Computed values

crystal	system	method	remark	result
amorphous Si3N4 with 4.3 NH2 and 4.3 NH per nm²	reaction [C5H7O2]* + Hf(NMe2)4 → NMe2* + [C5H7O2]Hf(NMe2)3 (Hf(NMe2)4 = tetrakis(dimethylamido)hafnium) at a full inhibitor layer of acetylacetone (enol) (bound by Hacac + NH2* → C5H7O2* + NH3; 3.4 per nm²), less one molecule per cell,, 1.16 nm² cell, gas at 10 Pa	transition-state theory on r2SCAN+rVV10	not checked against measurements; from a constrained structure, not a true saddle; its edge-sharing tetrahedra may be unusually reactive; one patch of a glass that a learned potential made; the final products' energy is unknown; the slab has a lower form; with estimated vibrations	log10(net TOF / s⁻¹) at 150 °C, without competing reactions -42.5; log10(net TOF / s⁻¹) at 250 °C, without competing reactions -35.7; log10(net TOF / s⁻¹) at 350 °C, without competing reactions -31.0
OH-terminated amorphous SiO2 (4.1 OH nm⁻²)	reaction O-H* + Si2H6 → O-SiH3* + SiH4, 1.45 nm² cell, gas at 10 Pa	transition-state theory on r2SCAN+rVV10	this method missed its lab check on sticking probabilities; a higher saddle may lie on the way; an unconfirmed saddle; one patch of a glass that a learned potential made; the slab has a lower form; with estimated vibrations	log10(net TOF / s⁻¹) at 150 °C, without competing reactions -15.6; log10(net TOF / s⁻¹) at 250 °C, without competing reactions -12.6; log10(net TOF / s⁻¹) at 350 °C, without competing reactions -10.5; log10(net TOF / s⁻¹) at 450 °C, without competing reactions -9.0